Compound  System  Method  Nearest-neighbour distance d$_{NN}$ of Sr (neighbour: C), charge -1 [Å]  Sr off-site displacement, q = -1 [Å]
4H-SiC  Si-site Sr (SrSi), at the 2a Wyckoff position with 4 C nearest neighbours, average distance 1.88 Å  hybrid DFT (HSE06)  2.29  0.17